Computed values

palladium indium phosphide (Pd<sub>8</sub>InP<sub>2</sub>) (#12) by r2SCAN → Pd 4d contribution to N(E<sub>F</sub>) in states per eV per Pd atom 0.23, In 5s contribution to N(E<sub>F</sub>) in states per eV per In atom 0.070, In 5p contribution to N(E<sub>F</sub>) in states per eV per In atom 0.35, P 3p contribution to N(E<sub>F</sub>) in states per eV per P atom 0.38
Hf-V-Mo compound HfV<sub>5</sub>Mo<sub>6</sub> (#71) by r2SCAN → avg. Bader charge (Hf) 0.96 e, avg. Bader charge (V) 0.64 e, avg. Bader charge (Mo) -0.69 e
Ca-Au-Sn compound Ca<sub>3</sub>Au<sub>7</sub>Sn<sub>4</sub> (#44) by r2SCAN → Ca 3d contribution to N(E<sub>F</sub>) in states per eV per Ca atom 0.34, Au 5d contribution to N(E<sub>F</sub>) in states per eV per Au atom 0.091, Sn 5s contribution to N(E<sub>F</sub>) in states per eV per Sn atom 0.059, Sn 5p contribution to N(E<sub>F</sub>) in states per eV per Sn atom 0.43
Mg-Rh-Ga compound MgRh<sub>2</sub>Ga<sub>2</sub> (#127) by r2SCAN (remark: metallic, and in good metals electrons carry most of the heat) → K/G 4.00, P-wave velocity V<sub>P</sub> 5.04 km s⁻¹, transverse speed of sound 2.18 km s⁻¹, average acoustic velocity 2.47 km s⁻¹, T<sub>D</sub> 299 K, lower limit of lattice thermal conductivity 0.87 W/(m·K)
strontium rhodium silver phosphide (SrRhAgP) (#129) by r2SCAN → real permittivity ε′ at 633 nm -4.2, ε″(633 nm) 7.6
C8H7N3S2 (P212121) by r2SCAN+rVV10 shifted to the HSE06 gap → direct absorption onset at α = 1 μm⁻¹ 2.91 eV, calculated E<sub>onset</sub> − E<sub>g</sub> 0.04 eV, direct absorption onset at α = 10 μm⁻¹ 2.99 eV, absorption coefficient at 589 nm from direct transitions 0.00 per μm, photovoltaic efficiency limit of a 0.5 μm film from direct optical transitions 5.7 %
Rb2AgBi (Cmcm) by r2SCAN+rVV10 → distance to the convex hull 0.0 meV atom⁻¹, atomisation energy per atom 2.23 eV/atom, crystal density 5.27 g cm⁻³, ΔH<sub>f</sub> (incl. SOC) -0.376 eV/atom
TlOsH<sub>2</sub>Br<sub>8</sub> (#12) by HSE06 → calculated smallest direct band-gap energy E<sub>g</sub>,dir 1.24 eV